CuPd2Sn (I4/mmm, no. 139), (010)-plane biaxial strain: -3% / DFT-PBEsol (remark: doubtful) / E_strained − E_unstrained: 12.23 meV per atom